Within r²SCAN, Hg3ScHf5N5 (P3m1) is found to have a formation energy with respect to competing phases of 53 meV atom⁻¹, a cohesive energy of the solid of 5.81 eV atom⁻¹ and a DOS at the Fermi level of 0.25 per eV per atom. Within r²SCAN, NiGa2 (Immm) is found to have a modulus of rigidity of 61 GPa and a Young modulus of 156 GPa. Within r²SCAN, Nd10SiO4(AsO4)9 (I-4) (remark: 4f levels left out) is found to have a calculated bandgap of 0.11 eV. Within r²SCAN, interstitial H in spinel Sn3N4 (Fd-3m) is found to have an interstitial hydrogen binding energy of -1.28 eV, a ΔV_rel(H_i) of 10.5 Å^3 and a change in total magnetization of the cell upon insertion of one H atom of 0.00 μB. Within r²SCAN, Cu4Be (I4/m) is found to have a formation energy of -0.02 eV atom⁻¹. Within r²SCAN, PdInSn(221) (Cmce) is found to have a surface energy of 0.86 J/m^2. NaCuTe (I41md) was studied in r²SCAN, where its net spin moment equals 0.00 μ_B/atom. Cs2BaMgH6 (Fm-3m) was studied in r²SCAN, where its mean atomic volume equals 19.8 Å³ per atom. Within r²SCAN, GdTi4C2O4 (P2/c) is found to have a formation energy of -2.47 eV atom⁻¹. A neutral indium monovacancy (V_{In}) in InHf4Sn2N3 (R-3m) was studied in r²SCAN, where its change in total supercell magnetisation on introducing a vacancy equals 0.00 μB. Within r²SCAN+U, La16Ni7GaO24F16 (P-1) is found to have a mean atomic volume of 13.5 Å³ per atom. Within r²SCAN+rVV10, Cu2ZnGeTe2S2(-111) (P1) (remark: may be polar) is found to have a surface energy of 0.59 J/m^2. Within r²SCAN, Th5Si4 (Pnma) is found to have a modulus of rigidity of 40 GPa and a Young modulus of 104 GPa. Zn11VO12 (R3) was studied in r²SCAN (remark: the magnetic order is undecided), where its largest local moment equals 1.49 μB, its volume magnetization μ0M equals 0.08 T, its magnitude of the spin polarisation P at the Fermi energy equals 9 % and its energy advantage of parallel spin alignment over the best alternative arrangement equals 1 meV per magnetic atom. ZnMnO2 (I-42d) was studied in HSE, where its calculated Eg (direct) equals 2.13 eV, its ρ equals 5.04 g/cc and its formation energy with respect to competing phases equals 16 meV atom⁻¹. gallia (Ga2O3) (C2/m) was studied in r²SCAN+rVV10, where its net spin moment equals 0.00 μ_B/atom. Within derived from HSE06, and from the study of doping limits (r²SCAN, against HSE06's band edges), Ca2Ag3SbO6 (C2/m) is found to have a width of the Fermi-level window between the doping limits of 2.60 eV. Pt50SnBi (R-3) was studied in r²SCAN, where its modulus of rigidity equals 50 GPa and its Young modulus equals 141 GPa. RbSc3Ru2Sn (I4/mmm) was studied in r²SCAN, where its bulk modulus K equals 43 GPa. Fe2Ni3Cd2 (I4/mmm) was studied in a learned potential, on a structure that the potential relaxed and DFT didn't, where its equilibrium volume V0 from ML force field relaxation only (no DFT relaxation) equals 13.68 Å³ per atom, its ΔEf with both energy and relaxation from an ML potential instead of DFT equals 0.000 eV atom⁻¹ and its MLIP energy above competing phases (MLIP-relaxed structure, no DFT relaxation) equals 70 meV atom⁻¹. Within r²SCAN+rVV10, In2SeS2 (R-3m) is found to have a ρ of 5.31 g/cc, a formation energy with respect to competing phases of 32 meV atom⁻¹ and a cohesive energy of the solid of 3.54 eV atom⁻¹. Within r²SCAN, TbNi2P(101) (Pnma) (nonmagnetic calculation) is found to have a surface energy of 1.37 J/m^2. Li2NdCuOSeS (P4/nmm) was studied in r²SCAN+rVV10, where its mean atomic volume equals 16.4 Å³ per atom. NaU2Hf4P7 (P-6m2) was studied in r²SCAN, where its modulus of rigidity equals 55 GPa and its Young modulus equals 137 GPa. Within r²SCAN+rVV10, MgZn2SnPN5 (P21) is found to have a formation energy of -0.58 eV atom⁻¹. Within r²SCAN, Sc2RuAl3 (P63/mmc) (remark: the magnetic order is undecided) is found to have a net spin moment of 0.08 μ_B/atom. A hydrogen interstitial defect (H_{i}) in MgHgTe2 (I-42d) was studied in r²SCAN+rVV10, against HSE06's band edges, where its donor ionization energy equals 0.53 eV, its acceptor charge transition level referenced to the VBM equals 1.10 eV, its depth ΔE of the deepest defect level from the closer of Ec and Ev equals 0.53 eV and its defect formation energy of interstitial hydrogen in the +1 charge state for EF at the top of the valence band equals 0.83 eV. Within r²SCAN, K3Nb3O6(BO3)2 (Pmc21) is found to have a modulus of rigidity of 49 GPa and a Young modulus of 130 GPa. A neutral silver monovacancy (V_{Ag}) in LiTl5Ag4S10 (Pc) was studied in r²SCAN+rVV10, where its change in total supercell magnetisation on introducing a vacancy equals 0.00 μB. RbTaTeO6 (Imma) was studied in r²SCAN, where its ρ equals 5.99 g/cc, its formation energy with respect to competing phases equals -80 meV atom⁻¹ and its cohesive energy of the solid equals 5.26 eV atom⁻¹. The (001) surface of Cd3(SH)S2Cl (C2/c) was studied in HSE06, as a correction to r²SCAN (remark: about 1.0 eV less on a face of like energy), where its HSE06 ionization potential equals 7.76 eV and its EA (HSE06) equals 4.97 eV. Pt8Al(311) (C2/m) was studied in r²SCAN, where its surface energy equals 1.68 J/m^2.